Simulation summary

Task: estimate the DFT-r2SCAN result for a Zn atom (neighbours O at 1.91, 2.00, 2.06 and 2.09 Å; nearest metal Zn at 2.66 Å; 4.35 Å from the defect) at an O vacancy (charge +1; the missing O was bonded to 2 Ga and 2 Zn; nearest metals Ga at 1.7 Å, Zn at 2.0 Å, Ga at 2.5 Å, Zn at 2.7 Å and Zn at 2.9 Å) in gallium zinc oxide (amorphous, 1 Ga per 1 Zn) (remark: not checked against measurements; a learned potential made the glass; the isotropic part lacks core polarization; this form is never the stable one in HSE06).
Answer: isotropic ⁶⁷Zn hyperfine coupling 10.0 MHz, principal ⁶⁷Zn hyperfine value (smallest in size) 9.6 MHz, principal ⁶⁷Zn hyperfine value (middle in size) 9.7 MHz and principal ⁶⁷Zn hyperfine value (largest in size) 10.5 MHz

Q: What does rev-vdW-DF2 give for h-BN (monolayer, free-standing), defect: C_N (remark: not checked against measurements)?
A: The formation energy when neutral (from graphite and N2 gas) is 4.37 eV.

Q: What does PBEsol ΔSCF on r2SCAN+rVV10 geometries give for a surface Ti atom (bonded to 5 N, and to F of the adsorbate; 0.1 Å above the adsorbate-free surface's top heavy atom) beside reacted HF (split into F (on Ti) and H (on Ti)) on bare TiN(100) (coverage 0.86 per nm²) (remark: its lab check passed, but had no case like this; its calibration, in a metal, may not carry over; other products may be lower)?
A: The core-level Ti 2p3/2 binding energy (from the Fermi level, calibrated to one measured line) is 455.57 eV.

Q: What does transition-state theory on HSE06-D3(BJ)//r2SCAN+rVV10 with a CCSD(T) cluster correction give for the etch step (*O)3Si(CH3) + H2O(g) → (*O)3Si(OH) + CH4(g) (H2O replacing CH3) on hydroxylated α-cristobalite SiO₂(101) (4.9 OH/nm², single silanols) (cell area 1.63 nm²) (remark: r2SCAN+rVV10 missed its lab check on barriers)?
A: The log10 of the rate of crossing the barrier in s⁻¹ (from the gas at 1 Torr, per free site, 250 °C) is -16.3, the log10 of the rate of crossing the barrier in s⁻¹ (from the gas at 1 Torr, per free site, 600 °C) is -8.9, the log10 of the rate constant of crossing the barrier in s⁻¹ (from the adsorbed state, 25 °C) is -29.9, the log10 of the rate constant of crossing the barrier in s⁻¹ (from the adsorbed state, 250 °C) is -11.9 and the log10 of the rate constant of crossing the barrier in s⁻¹ (from the adsorbed state, 600 °C) is -2.3.

Task: estimate the DFT (LDA) result for antipolar orthorhombic (Pbca) ZrO2 with La on 6.25% of the cation sites and compensating vacancies on 1.56% of the O sites, with the dopants filling adjacent cation planes in turn, normal to the polar phase's c axis (stress-free, Zr30La2O63 cell) (remark: not checked against measurements).
Answer: shortest edge of the pseudocubic cell 5.022 Å, middle edge of the pseudocubic cell 5.065 Å and longest edge of the pseudocubic cell 5.228 Å

Task: estimate the DFT-HSE06 result for a Ni-on-Ga substitution in monoclinic Ga₂O₃ (Ga site with O coordination number 6 and average bond distance 2.00 Å, supercell moment 1 μB for charge 0, 2 μB for charge -1) (remark: a lower electronic state was found; such barriers missed their lab check, and real ones can be far lower).
Answer: classical capture barrier from the configuration-coordinate curves (electron capture at charge 0) 0.31 eV and Marcus capture barrier (electron capture at charge 0) 0.36 eV

Q: What does rev-vdW-DF2 give for atomic N on the Ni/Si-terminated NiSi(111) surface (axes b < a < c, the most weakly bound atom of an adsorbed layer of 5.2 N atoms/nm² (4 per cell), with the others left on the surface, most stable site) (remark: the layer reconstructs the surface, and other reconstructions may be lower)?
A: The vibrational frequency of N in the fixed host (lowest of three modes) is 506 cm⁻¹, the vibrational frequency of N in the fixed host (middle of three modes) is 559 cm⁻¹ and the vibrational frequency of N in the fixed host (highest of three modes) is 606 cm⁻¹.

Task: estimate the rev-vdW-DF2 result for the reaction IrF* → Ir* + F* on Ir(211) precovered with 7.3 CO per nm² (supercell area of 1.09 nm²) (remark: this method missed its lab check on clean surfaces' barriers; the layer has a lower arrangement that the search missed).
Answer: energy of the transition state less that on the clean surface, both relative to the gas 0.52 eV

Task: estimate the HISS result for nitrogen substituting for oxygen together with added hydrogen near the amorphous Al₂O₃/amorphous InGaZnO₄ interface (at a depth of 2.5 Å in amorphous InGaZnO₄ from interface 1) (remark: one site in one model; a metastable level in HSE06; the same calculation in HSE06 missed its lab check).
Answer: transition level above valence band of amorphous InGaZnO4 (+1/0) 1.53 eV

Q: What does RPBE//rev-vdW-DF2 give for the reaction CH3C(O)O* → CH2C(O)O* + H* on Cu(111)?
A: The activation barrier from the adsorbed reactant is 2.29 eV.

Q: What does DFT-r2SCAN give for a vacancy of As in zinc-blende AlAs (space group F-43m) (charge -1) (remark: such values missed their lab check)?
A: The initial-state As 3d binding-energy shift from the perfect crystal (mean over 4 atoms 3.7 Å from the defect's centre) is -0.20 eV and the initial-state As 3d binding-energy shift from the perfect crystal (mean over 8 atoms 4.0 Å from the defect's centre) is -0.38 eV.

Q: What does B2GP-PLYP-D3(BJ)//ωB97X-D3(BJ) give for the gas-phase dissociative electron attachment e⁻ + GeCl2(NEtMe) → GeCl(NEtMe)⁻ + Cl (remark: not checked against measurements)?
A: The thermochemical threshold energy at 0 K is 1.47 eV.

Task: estimate the r2SCAN+rVV10 result for Cl-terminated Si₀.₅Ge₀.₅(100)-(2×1) (one Cl per dimer atom) after adsorption of 13.1 O atoms/nm² (1.23 nm² supercell) (remark: a rebuilt layer, which a real surface needn't reach; from a provisional projection; one random arrangement of the alloy).
Answer: mean O-Si ICOHP (added O bonded to 2 Si, with at least one of those over 0.6 Å above it) -8.70 eV and mean O-Si bond order ICOBI (added O bonded to 2 Si, with at least one of those over 0.6 Å above it) 0.76

Q: What does DFT-HSE06 give for the Fe-H pair (Fe(Ga)–Hᵢ) in wurtzite GaN (space group P6₃mc, no. 186) (charge +1, spin 5/2, about C3v symmetry, nucleus: Ga with 4 N at 1.90 to 2.01 Å and 1 Fe at 2.65 Å, 2.65 Å from the atom with the most spin, mean of 3 alike) (remark: the isotropic part lacks core polarization)?
A: The isotropic ⁶⁹Ga hyperfine coupling a is 1.17 MHz and the axial ⁶⁹Ga hyperfine coupling b (A∥ = a + 2b) is 0.78 MHz.

Task: estimate the DD-r2SCAN + one-dimensional multiphonon theory with HSE06 coupling result for the F-H pair (Fᵢ–Hᵢ) in m-HfO₂ (total magnetic moment 1 μB for q = -1 and 0 μB for q = -2, metastable configuration at q = -1) (remark: one charge is never the lowest (negative U); the pair isn't bound at some charges; the host also self-traps holes; other routes probably dominate; near or past the s-wave limit, so it only shows fast capture; depends on where the coupling is taken; such values missed their lab check badly, and real capture can be far faster).
Answer: direct multiphonon capture cross-section at 300 K (hole capture at charge -2) 1.8e-18 cm²

Task: estimate the LAK on r2SCAN geometries result for a Zn atom (bonded to 4 O at 1.91 to 2.05 Å) in indium zinc oxide (amorphous, 1 In per 3 Zn) (melt-quench model no. 2, without defects) (remark: such values missed their lab check; a learned potential made the glass).
Answer: quadrupole coupling C_Q of ⁶⁷Zn -19.5 MHz

Q: What does HSE06 on r2SCAN geometries give for an In atom (bonded to 6 O; 3.76 Å from the defect) at interstitial H (charge +1; as a hydroxyl; nearest metals Ga at 2.4 Å, Zn at 2.5 Å, Zn at 2.6 Å, Zn at 2.8 Å and Ga at 2.9 Å) in amorphous In-Ga-Zn-O (In:Ga:Zn = 1:1:2) (remark: such values missed their lab check, which had only other elements; a learned potential made the glass)?
A: The quadrupole coupling C_Q of ¹¹⁵In is 172 MHz.

Task: estimate the B2GP-PLYP-D3(BJ)//ωB97X-D3(BJ) result for the gas-phase dissociative ionization e⁻ + C2HF5 → C2F5⁺ + H + 2 e⁻ (parent molecule: pentafluoroethane) (remark: this method's mean absolute error is over its lab check's limit).
Answer: thermochemical threshold energy at 0 K 13.58 eV

Q: What does rev-vdW-DF2 give for the elementary step CH₃Cl* + * → CH₃* + Cl* on Mo(110) (remark: not checked against measurements)?
A: The reaction energy (each species adsorbed separately) is -2.51 eV.

Task: estimate the ωB97M-V//ωB97X-D3(BJ) result for gaseous MoH(SiH3O)Cl3.
Answer: ground-state spin multiplicity 2

Task: estimate the HSE06-D3(BJ)//r2SCAN+rVV10 result for the etch step *Mg + *OH + HF(g) → *Mg-F + H2O(g) (HF turning OH into H2O; once the site has reacted with 1 HF) on bare MgO(100) (1.41 nm² cell) (remark: not checked against measurements).
Answer: adsorption energy before reaction (negative if bound) -1.22 eV and reaction energy (from the separated reactants to the separated products) -0.20 eV

Task: estimate the RPBE-D3//r2SCAN+rVV10 result for H₂S on alpha-Al₂O₃(1-102) bearing 4.1 singly coordinated OH and 4.1 bridging OH per nm² (non-dissociative adsorption, θ = 0.82 nm⁻²) (remark: not checked against measurements; at best metastable, as a reacted form is lower in r2SCAN+rVV10).
Answer: adsorption energy (negative if bound) -0.84 eV

Q: What does ωB97M-V//ωB97X-D3(BJ) give for the gas-phase ion-pair formation e⁻ + Ti(MeCp)Cl3 → Ti(MeCp)Cl2⁺ + Cl⁻ + e⁻ (remark: not checked against measurements)?
A: The thermochemical threshold energy at 0 K is 7.59 eV.

Q: What does DFT-PBEsol give for a 4-atom Ag cluster on monolayer WSe2 (unreacted with the surface) (remark: the same calculation in r2SCAN+rVV10 missed its lab check; the flat form may be barely stable, or a saddle)?
A: The energy of the heaped or upright form less the flat-lying form is -0.19 eV.

Task: estimate the harmonic transition-state theory on optB88-vdW//rev-vdW-DF2 result for the reaction Ru(C2H5)* → Ru(CH3CH)* + H* on Ru(0001) (remark: the same calculation in rev-vdW-DF2 missed its lab check on barriers).
Answer: log10 of the forward rate constant in s⁻¹ (200 °C) 8.5, log10 of the forward rate constant in s⁻¹ (300 °C) 9.2, log10 of the forward rate constant in s⁻¹ (400 °C) 9.8 and log10 of the backward rate constant in s⁻¹ (300 °C, per site at unit coverages) 7.8

Q: What does PBE0-D3(BJ)//ωB97X-D3(BJ) give for the gas-phase ion-pair formation e⁻ + ZnCl2(py) → ZnCl(py)⁺ + Cl⁻ + e⁻ (py: pyridine) (remark: not checked against measurements)?
A: The thermochemical threshold energy at 0 K is 6.78 eV.

Task: estimate the transition-state theory on r2SCAN+rVV10 (no better than guessing on published processes) result for the initial uptake of bis(ethylcyclopentadienyl)ruthenium after the inhibitor trimethylamine (100 Pa; a layer with a one-molecule gap in each cell wherever it stays) on bare Ru(0001) versus amorphous Si3N4 with 4.3 NH2 and 4.3 NH per nm² (precursor at 10 Pa) (remark: this method missed its lab check on sticking probabilities; first steps on ideal surfaces, not a film's selectivity; one patch of a glass that a learned potential made; the slab has a lower form; this approach missed its lab check on selectivity; uptake on Ru(0001) may be too high; uptake on Si3N4 is rough).
Answer: log10 of the uptake rate on Ru(0001) over that on Si3N4 (150 °C) 24.2, log10 of the uptake rate on Ru(0001) over that on Si3N4 (250 °C) 20.6 and log10 of the uptake rate on Ru(0001) over that on Si3N4 (350 °C) 18.1

Q: What does r2SCAN molecular dynamics give for the Si primary knock-on atom (PKA) in cubic Si (space group Fd-3m, no. 227) (struck atom bonded to 4 Si, 24.8 eV transferred, single event, 144 atoms per cell, 0 K, initial momentum along [0.33 0.32 1], 30° off the direction to a bonded atom, Si lying 2.0 Å downrange at a lateral offset of 1.2 Å)?
A: The distance of the struck atom from its site (at 37.28 fs) is 3.31 Å, the distance of the struck atom from its site (at 54.95 fs) is 3.93 Å and the distance of the struck atom from its site (at 84.78 fs) is 4.19 Å.

Task: estimate the LAK on r2SCAN geometries result for an In atom (bonded to 4 O; 3.60 Å from the defect) at an O vacancy holding two H (charge 0; as two H on metals; the missing O was bonded to 2 Ga and 1 Zn; nearest metals Zn at 1.8 Å, Ga at 2.0 Å, Ga at 2.2 Å, In at 3.6 Å and Zn at 3.7 Å) in amorphous InGaZnO4 (cooled at 270 K/ps) (remark: such values missed their lab check, which had only other elements; a learned potential made the glass; includes a lasting rearrangement of the glass).
Answer: quadrupole coupling C_Q of ¹¹⁵In 175 MHz

Q: What does DD-PBE0 on HSE06 geometries give for a Co interstitial in 4H-CSi (4H polytype, charge 0, spin 1/2, about Cs symmetry, nucleus: Si with 4 C at 1.81 to 1.89 Å, 3.79 Å from the atom with the most spin) (remark: this charge is never the stable one)?
A: The net spin on the atom (in its Voronoi cell) is 0.007 electrons.

Task: estimate the scalar-relativistic MP2 result for the isolated neutral Rh–W diatomic system (lowest-lying state found, measured from the free-atom dissociation limit) (remark: not checked against measurements).
Answer: interaction energy (0.4 Å apart) 7532.4 eV, interaction energy (0.45 Å apart) 5219.8 eV, interaction energy (0.5 Å apart) 3671.8 eV, interaction energy (0.6 Å apart) 1961.6 eV, interaction energy (0.7 Å apart) 1115.8 eV and interaction energy (0.8 Å apart) 645.8 eV

Task: estimate the DD-r2SCAN result for the vacancy-H pair (Va(O)–Hᵢ) in zircon (O₄SiZr) (ground-state configuration in each charge state) (remark: not checked against measurements).
Answer: transition level above valence band (-2/-3) 7.05 eV, pressure coefficient of the transition level's height above the valence band (-2/-3) 21 meV/GPa and pressure coefficient of the transition level's depth below the conduction band (-2/-3) 6 meV/GPa